Simulation summary

breakdown of Al(C2H5)3I already adsorbed on Al-terminated θ-CuAl2(001) into co-products Al(C2H5)2I* and C2H5* by rev-vdW-DF2 (remark: the saddle is mainly another motion than the bond's breaking) → Al-C bond length in the transition state (breaking bond) 3.27 angstrom, absolute value of the transition-state imaginary frequency, frozen slab 44 1/cm, total net Bader charge of the adsorbed species in the TS geometry -0.87 e, zero-point energy contribution to the forward activation barrier 0.00 eV
hydrolytic Si–N scission mediated by aqueous H2SO4 in a Si(OH)3-N(SiH3)2 cluster representing silicon nitride, 3 further explicit waters, etchant at 1 mol/L, its parts already together, associative path by ωB97M-V/C-PCM//B3LYP-D4 (remark: this method missed its lab check; ωB97M-V's Si-N barriers are far below those from measured etch rates) → Gibbs free energy barrier at 25 °C (largest rise from the reactants or any preceding minimum) 47.1 kJ mol⁻¹, log10 of the reaction rate per bond in 1/s from the Eyring equation at 25 °C with the preassociated etchant complex at 1 M 4.5